{"compound": "Co3Ru3WTa", "space_group": "P4mm, #99", "system": "under biaxial strain of -1.5% in the (001) plane", "method": "PBEsol", "calculated band gap [eV]": 0.00}
{"compound": "GaScYN3", "space_group": "P3m1, #156", "method": "GW (G₀W₀@PBE)", "calculated band gap [eV]": 1.54}
{"compound": "VPBr", "system": "ultrathin sheet", "method": "r2SCAN", "calculated band gap [eV]": 0.00}
{"compound": "CuAgAu2", "space_group": "Fm-3m, #225", "method": "PBEsol", "calculated band gap [eV]": 0.00}